Simulation summary

Compound	System	Functional	Remark	O 1s BE (vs. E_vac of the adsorbate-free surface, one-point calibration to experiment) [eV]	O 1s CLS relative to the substrate component [eV]
amorphous SiO2 with 4.1 OH per nm²	surface O atom (bonded to Si, and to Si of the adsorbate; 0.3 Å below the adsorbate-free surface's top heavy atom; one of 2 alike) beside the adsorbed product of the step O-H* + O-SiCl3* → (O)2SiCl2* + HCl (earlier: SiCl4 binds at O-H and loses Cl as HCl), coverage 0.69 per nm²	PBEsol ΔSCF on r2SCAN+rVV10 geometries	its lab check passed, but had no case like this; one small patch, and a learned potential made the glass; the surface is metastable, as it has a lower form; the product may have lower forms	538.52	0.36